| Compound | Functional | Remark | Result |
|---|---|---|---|
| Nb substituting for W adjacent to V_S in free-standing monolayer 2H-WS2 | r2SCAN+rVV10 | a lower bound, as the guest's own compounds aren't counted; not checked against measurements | neutral dopant formation energy in W-rich conditions with bcc Nb as the dopant reference 1.09 eV; neutral dopant formation energy in S-rich conditions with bcc Nb as the dopant reference -0.18 eV |
| Cd substitutional at the Sn site of freestanding single-layer 1T-SnS2 | r2SCAN+rVV10 | a lower bound, as the guest's own compounds aren't counted; not checked against measurements | E_f(q = 0), Sn-rich, μ_Cd = μ(hcp Cd) 2.03 eV; E_f(q = 0), S-rich, μ_Cd = μ(hcp Cd) 0.65 eV |
| Fe substituting for W adjacent to V_Se in free-standing monolayer 2H-WSe2 | r2SCAN+rVV10 | a lower bound, as the guest's own compounds aren't counted; not checked against measurements | neutral dopant formation energy in W-rich conditions with bcc Fe as the dopant reference 3.71 eV; neutral dopant formation energy in Se-rich conditions with bcc Fe as the dopant reference 2.90 eV |
| P substitutional at the Se site of freestanding single-layer 1T-ZrSe2 | r2SCAN+rVV10 | depends on the cell's size; a lower bound, as the guest's own compounds aren't counted; not checked against measurements | neutral formation energy, Zr-rich, with P from black P -0.04 eV; neutral formation energy, Se-rich, with P from black P 2.20 eV |